Calculated properties

Crystal; Symmetry; System; Theory; Remark; Result
Hf2ZrSnS8; C2/m, no. 12; -; HSE06+D3(BJ); doubtful: it includes the strain energy of another functional's geometry; relative energy E_rel (reference: P2 ordering) -0.035 meV/atom
TiMo5Ge2; P-4m2; at 4 GPa; r²SCAN; -; "unit cell dimension a 4.937 Å; c-axis lattice parameter 4.867 Å; mass density 9.421 g/cm³; average nearest-neighbor distance 2.517 Å; shortest Mo nearest-neighbour distance 2.433 Å; longest Mo bond length in the first coordination shell 3.024 Å"
C8H4As2; P2_1/c, no. 14; -; DSH; -; calculated band gap Eg 3.06 eV
Pt9LiAg2; P-3m1, no. 164; -1.6% biaxial strain in the (0001) plane; SevenNet-0 (machine-learned potential); -; mean atomic volume 15.4 Å^3/atom